DFT results

MACE-MPA-0 (machine-learned potential) run on Heusler TaRu2Al (space group Fm-3m) (remark: without LO-TO splitting) finished: highest zone-center phonon frequency = 313 cm⁻¹
DFT-LDA run on LuTaO4 (space group I4_1/a), on the lattice of LuVO4 finished: calculated smallest direct gap = 4.423 eV